{"formula": "HZO", "sg": "Pc, no. 7", "case": "Cu-on-Hf substitution (Cu_Hf), polar orthorhombic phase, Hf and Zr in alternate (001) planes, charge +2, spin 3/2, about C1 symmetry, nucleus: Hf with 7 O at 2.04 to 2.21 Å, 3.64 Å from the atom with the most spin", "xc": "hybrid DFT (HSE06)", "remark": "hardly checked against measurements for such a metal; a lower, rearranged state exists; the isotropic part lacks core polarization", "¹⁷⁷Hf isotropic hyperfine parameter a_iso [MHz]": -9.14, "dipolar ¹⁷⁷Hf hyperfine coupling constant T (A∥ = a_iso + 2T) [MHz]": 0.20}
{"formula": "o-hafnium oxide", "sg": "Pca21, no. 29", "case": "vacancy–N defect pair (V_O–N_O), charge 0, spin 1/2, on the O site with 3 Hf at a mean 2.10 Å and the O site with 4 Hf at a mean 2.18 Å, about C1 symmetry, nucleus: Hf with 6 O at 2.06 to 2.26 Å and 1 N at 2.14 Å, 6.39 Å from the atom with the most spin", "xc": "r2SCAN on HSE06 geometries", "remark": "hardly checked against measurements for such a metal; the electron may be partly the host's own; the orbital term is left out, and may be large; the isotropic part lacks core polarization", "¹⁷⁷Hf isotropic hyperfine parameter a_iso [MHz]": 27.3, "dipolar ¹⁷⁷Hf hyperfine coupling constant T (A∥ = a_iso + 2T) [MHz]": 0.90}
{"formula": "hafnium silicate", "sg": "I41/amd, no. 141", "case": "vacancy–vacancy defect pair (V_Si–V_O), charge -3, spin 1/2, about Cs symmetry, nucleus: Hf with 7 O at 1.98 to 2.37 Å, 3.64 Å from the atom with the most spin", "xc": "hybrid DFT (HSE06)", "remark": "hardly checked against measurements for such a metal; the orbital term is left out, and may be large; the isotropic part lacks core polarization", "¹⁷⁷Hf isotropic hyperfine parameter a_iso [MHz]": 96.0, "dipolar ¹⁷⁷Hf hyperfine coupling constant T (A∥ = a_iso + 2T) [MHz]": 7.38}